Calculated properties

1. Rb2MnTeO6 in P-3m1: r2SCAN+U average volume per atom 16.9 Å3/atom
2. Zr3Ta2C2N2 in P-3m1: r2SCAN average volume per atom 12.9 Å3/atom
3. SrFeO4 in I41/a: r2SCAN average volume per atom 13.7 Å3/atom
4. NaPd3Si2 in Imma: r2SCAN average volume per atom 16.4 Å3/atom